Computed values

Lu-substituted GaN in the layered hexagonal phase, kept flat, with Lu at 16.7% cation-site occupancy, epitaxial constraint: wurtzite-phase (0001), biaxial strain -3%, single quasirandom configuration, Ga40Lu8N48 | HSE06 on r²SCAN+rVV10 geometries (remark: not checked against measurements) | VBM relative to the wurtzite film's VBM (anion-aligned): 0.34 eV | E_CBM − E_CBM(wurtzite film), aligned at the anions: -0.66 eV
Gd-substituted AlN in the layered hexagonal phase, kept flat, with Gd at 16.7% cation-site occupancy, epitaxial constraint: wurtzite-phase (0001), biaxial strain -2%, single quasirandom configuration, Al40Gd8N48 | HSE06 on r²SCAN+rVV10 geometries (remark: not checked against measurements; 4f levels left out) | VBM relative to the wurtzite film's VBM (anion-aligned): 0.61 eV | E_CBM − E_CBM(wurtzite film), aligned at the anions: -0.69 eV
Y-substituted GaN in the layered hexagonal phase, kept flat, with Y at 33.3% cation-site occupancy, epitaxial constraint: wurtzite-phase (0001), biaxial strain -2%, single quasirandom configuration, Ga32Y16N48 | HSE06 on r²SCAN+rVV10 geometries (remark: not checked against measurements) | VBM relative to the wurtzite film's VBM (anion-aligned): 0.38 eV | E_CBM − E_CBM(wurtzite film), aligned at the anions: -0.24 eV
Sc-substituted GaN in the layered hexagonal phase, kept flat, with Sc at 50% cation-site occupancy, epitaxial constraint: wurtzite-phase (0001), biaxial strain -2%, single quasirandom configuration, Ga24Sc24N48 | HSE06 on r²SCAN+rVV10 geometries (remark: not checked against measurements) | VBM relative to the wurtzite film's VBM (anion-aligned): 1.01 eV | E_CBM − E_CBM(wurtzite film), aligned at the anions: -0.44 eV